When Li12CH16 (space group I-43m) is calculated with r2SCAN, the bulk modulus is 22 GPa.
We ran r2SCAN+U on MoLi₃O₄ (001) (space group I-42m, No. 121) and found that its ionization energy is 4.09 eV.
When IrNi₂Re₃ (space group Pmma, No. 51) is calculated with r2SCAN, the formation energy is -0.09 eV per atom.
We ran r2SCAN+rVV10, against HSE06's band edges on Zn on Ga's site in Zn2InGaAl2Sn2N8 (space group Pc) (remark: with a trapped carrier that spread in a larger cell) and found that its defect's acceptor level, above the valence-band top is 0.50 eV and its defect's deepest level, from the nearer band edge is 0.50 eV.
When IrTa₃ (space group Pm-3n, No. 223) is calculated with PBEsol, the calculated band gap is 0.00 eV. As measured, it has a band gap of 0 eV (A15, a metal, no gap).
We ran r2SCAN on PbTl₂Cs₂ (space group C2/c, No. 15) and found that its volume is 45.8 Å³ per atom.
When Al₃FeTi₂ (space group P6₃/mmc, No. 194) is calculated with r2SCAN, the largest atomic moment is 2.32 μB, the magnetisation is 0.00 T, the size of the spin polarisation at Fermi level is 0.00 % and the lead of parallel spins over the best other order is -98 meV per magnetic atom.
We ran r2SCAN on Cr₂Ba₅O₇ (space group Immm, No. 71) and found that its largest atomic moment is 2.79 μB, its magnetisation is 0.00 T and its lead of parallel spins over the best other order is -158 meV per magnetic atom.
When rock salt SrS (space group Fm-3m, No. 225) is calculated with HSE06 with spin-orbit coupling, the band gap with spin-orbit coupling in HSE06 is 3.40 eV, the split-off energy of the valence edge in HSE06 is 0.119 eV, the spin splitting at the valence edge in HSE06 is 0.000 meV, the linear coefficient of the valence edge's spin splitting in HSE06 is 0.00 eV Å, the share of Rashba's pattern in the valence edge's spins in HSE06 is 0.00 % and the spin splitting at the conduction edge in HSE06 is 0.000 meV. As measured, it has a band gap of 4.3 eV (rock salt, indirect).
We ran r2SCAN on In₂Ni₄N (space group I4₁/amd, No. 141) and found that its formation energy is -0.09 eV per atom.
We ran HSE06 on ordered GaSe₀.₇₅S₀.₂₅ (space group P3m1, No. 156) and found that its calculated least direct gap is 2.39 eV, its calculated band gap with spin-orbit coupling is 2.35 eV, its density is 4.24 g/cm³ and its energy above competing phases is 9 meV/atom.
We ran LDA on CrSi₂ (space group I4/mmm, No. 139) and found that its calculated band gap is 0.00 eV. In the lab, CrSi2 (C40, P6222) shows a band gap of 0.35 eV (thermal gap, resistivity and Hall effect).
We ran r2SCAN on Hg₂W₈V₄Ti (space group P2₁/c, No. 14) and found that its formation energy is -0.07 eV per atom.
We ran r2SCAN on the (12-3) surface of BeZnSi2As4 (space group Pc) and found that its surface energy is 0.89 J/m².
We ran r2SCAN on L21 AlTaNi₂ (110) (no spin) and found that its work function is 4.49 eV.
When Sn₂HfO₆ (space group Pbcn, No. 60) is calculated with r2SCAN+rVV10, the formation energy is -2.56 eV per atom.